According to r2SCAN+rVV10, the etch step F2(g) → F (on a further Si) + F (on its neighbour Ge and a further Si), with the surface's Ge-Si parted (the first reaction of F2 near the Si-Ge back bond of (*Ge)2SiF2; once the site has reacted with 1 F2; Ge in place of two of the site's Si neighbours) on Si(100)-(2×1), with one F on each dimer atom (1.18 nm² cell) (remark: not checked against measurements) has an energy of adsorption before the reaction step (negative if bound) of -0.18 eV and a reaction energy ΔE_r from the isolated reactants to the product of -5.73 eV.
At the rev-vdW-DF2//r2SCAN+rVV10 level, the etch step (*O)SiF3 + HCl(g) → *OH + SiClF3(g) (HCl breaking the last Si-O back bond; once the site has reacted with 1 HF) on a-SiO₂ surface at a coverage of 4.1 F nm⁻² (at the Si that starts bonded to F at 1.56, F at 1.57, F at 1.57 and O at 1.61 Å, whose 1.61 Å bond breaks, 1.45 nm² cell) (remark: not checked against measurements; one patch of a glass that a learned potential made; one site of one small amorphous model; the surface is metastable, as it has a lower form) shows an energy change on adsorption of the intact reactant (negative if bound) of -0.16 eV, an E(separated products) − E(separated reactants) of 0.19 eV, a reaction energy from separated reactants to adsorbed products of -0.09 eV and an E_des of the gaseous product of 0.28 eV.